{"formula": "cubic ClNa", "sg": "Fm3̄m", "case": "[111] tensile deformation with full transverse and shear relaxation", "xc": "r2SCAN", "remark": "past the first instability in r2SCAN", "lowest phonon frequency (over a small supercell's wavevectors without the translations, negative if imaginary, at 22.5% tensile strain) [THz]": 1.11, "lowest phonon frequency (over a small supercell's wavevectors without the translations, negative if imaginary, at 25% tensile strain) [THz]": -0.29, "lowest phonon frequency (over a small supercell's wavevectors without the translations, negative if imaginary, at 27.5% tensile strain) [THz]": -1.36, "lowest phonon frequency (over a small supercell's wavevectors without the translations, negative if imaginary, at 42.5% tensile strain) [THz]": -3.96}
{"formula": "hexagonal CW", "sg": "P6̄m2", "case": "WC prototype, tensile loading in the [21̄1̄0] direction at fixed hydrostatic pressure P = 8 GPa, other stresses relaxed, stress and strain referenced to equilibrium at P", "xc": "r2SCAN", "lowest phonon frequency (over a small supercell's wavevectors without the translations, negative if imaginary, at 20% tensile strain) [THz]": 3.58}
{"formula": "cubic Al₂Pt", "sg": "Fm3̄m", "case": "fluorite structure, uniaxial compression along [110], other stress components relaxed", "xc": "r2SCAN", "remark": "past the first instability in r2SCAN", "lowest phonon frequency (over a small supercell's wavevectors without the translations, negative if imaginary, at 6% compressive strain) [THz]": -1.06}
{"formula": "cubic AsIn", "sg": "F4̄3m", "case": "constant hydrostatic P = 8 GPa, tension ∥ [100], other σij relaxed, σ and ε referenced to the state under P alone", "xc": "r2SCAN", "remark": "past the first instability in r2SCAN", "lowest phonon frequency (over a small supercell's wavevectors without the translations, negative if imaginary, at 20% tensile strain) [THz]": 0.73, "lowest phonon frequency (over a small supercell's wavevectors without the translations, negative if imaginary, at 22.5% tensile strain) [THz]": 0.62, "lowest phonon frequency (over a small supercell's wavevectors without the translations, negative if imaginary, at 25% tensile strain) [THz]": -0.06, "lowest phonon frequency (over a small supercell's wavevectors without the translations, negative if imaginary, at 27.5% tensile strain) [THz]": -0.39}
{"formula": "orthorhombic Si₂Ti", "sg": "Cmcm", "case": "C49, axes ordered a < c < b, (010)[100] shear, other stress components relaxed", "xc": "r2SCAN", "lowest phonon frequency (over a small supercell's wavevectors without the translations, negative if imaginary, at 14% shear strain) [THz]": 4.26, "lowest phonon frequency (over a small supercell's wavevectors without the translations, negative if imaginary, at 17.5% shear strain) [THz]": 3.40}
{"formula": "cubic Rh", "sg": "Fm3̄m", "case": "uniaxial strain εzz, z ⊥ (110), εxx = εyy = εxy = 0", "xc": "r2SCAN", "remark": "run without spin, though a magnetic state lies lower at the highest stress; past the first instability in r2SCAN", "lowest phonon frequency (over a small supercell's wavevectors without the translations, negative if imaginary, at 12% tensile strain) [THz]": -0.58, "lowest phonon frequency (over a small supercell's wavevectors without the translations, negative if imaginary, at 21% tensile strain) [THz]": -2.05}
{"formula": "Ru", "sg": "P63/mmc", "case": "in shear on (0001) along [2-1-10], other stresses relaxed", "xc": "r2SCAN", "remark": "past the first instability in r2SCAN", "lowest phonon frequency (over a small supercell's wavevectors without the translations, negative if imaginary, at 10.5% shear strain) [THz]": -2.34, "lowest phonon frequency (over a small supercell's wavevectors without the translations, negative if imaginary, at 14% shear strain) [THz]": -4.37}
{"formula": "tetragonal Al₃Ta", "sg": "I4/mmm", "case": "D022 structure, uniaxial tension along [100] at a constant hydrostatic pressure of 8 GPa, all other stress components relaxed, stress and strain measured from the hydrostatic state", "xc": "r2SCAN", "lowest phonon frequency (over a small supercell's wavevectors without the translations, negative if imaginary, at 10% tensile strain) [THz]": 2.35, "lowest phonon frequency (over a small supercell's wavevectors without the translations, negative if imaginary, at 12.5% tensile strain) [THz]": 1.45}
{"formula": "hexagonal CdS", "sg": "P6₃mc", "case": "WZ, (0001)[11̄00] shear loading, other σij = 0", "xc": "r2SCAN", "lowest phonon frequency (over a small supercell's wavevectors without the translations, negative if imaginary, at 24.5% shear strain) [THz]": 0.58}
{"formula": "hexagonal BN", "sg": "P6₃mc", "case": "WZ, [101̄0] tension, other σij = 0", "xc": "r2SCAN", "lowest phonon frequency (over a small supercell's wavevectors without the translations, negative if imaginary, at 10% tensile strain) [THz]": 9.70}
{"formula": "cubic CSi", "sg": "F4̄3m", "case": "[221] tensile deformation with full transverse and shear relaxation", "xc": "r2SCAN", "lowest phonon frequency (over a small supercell's wavevectors without the translations, negative if imaginary, at 15% tensile strain) [THz]": 7.89}
{"formula": "cubic GaN", "sg": "F4̄3m", "case": "[111] tensile deformation with full transverse and shear relaxation", "xc": "r2SCAN", "lowest phonon frequency (over a small supercell's wavevectors without the translations, negative if imaginary, at 12.5% tensile strain) [THz]": 3.48}
{"formula": "cubic NZr", "sg": "Fm3̄m", "case": "(110)[11̄0] shear superimposed on a constant hydrostatic tensile stress of 2 GPa, other stress components relaxed, stress and strain relative to the hydrostatic state", "xc": "r2SCAN", "remark": "past the first instability in r2SCAN", "lowest phonon frequency (over a small supercell's wavevectors without the translations, negative if imaginary, at 14% shear strain) [THz]": -3.97, "lowest phonon frequency (over a small supercell's wavevectors without the translations, negative if imaginary, at 17.5% shear strain) [THz]": -7.17}
{"formula": "tetragonal O₂Si", "sg": "P4₁2₁2", "case": "α-cristobalite structure, tension along [110] under uniaxial stress", "xc": "r2SCAN", "remark": "the structure may change to another form before the highest stress; past the first instability in r2SCAN", "lowest phonon frequency (over a small supercell's wavevectors without the translations, negative if imaginary, at 15.6% tensile strain) [THz]": -2.53, "lowest phonon frequency (over a small supercell's wavevectors without the translations, negative if imaginary, at 27.5% tensile strain) [THz]": -2.93, "lowest phonon frequency (over a small supercell's wavevectors without the translations, negative if imaginary, at 52.5% tensile strain) [THz]": -6.33}
{"formula": "hexagonal MoS₂", "sg": "P6₃/mmc", "case": "2H, uniaxial tensile stress along [0001]", "xc": "r2SCAN+rVV10", "lowest phonon frequency (over a small supercell's wavevectors without the translations, negative if imaginary, at 8.8% tensile strain) [THz]": 0.41}
{"formula": "cubic AlAs", "sg": "F4̄3m", "case": "under uniaxial compression along [110], all other stress components relaxed", "xc": "r2SCAN", "remark": "past the first instability in r2SCAN", "lowest phonon frequency (over a small supercell's wavevectors without the translations, negative if imaginary, at 14% compressive strain) [THz]": 1.10, "lowest phonon frequency (over a small supercell's wavevectors without the translations, negative if imaginary, at 16% compressive strain) [THz]": -1.19, "lowest phonon frequency (over a small supercell's wavevectors without the translations, negative if imaginary, at 18% compressive strain) [THz]": -1.50}
{"formula": "tetragonal Al₃Ti", "sg": "I4/mmm", "case": "D0₂₂, [001] uniaxial-stress tension (transverse and shear stresses zero)", "xc": "r2SCAN", "remark": "past the first instability in r2SCAN", "lowest phonon frequency (over a small supercell's wavevectors without the translations, negative if imaginary, at 22.5% tensile strain) [THz]": -1.83}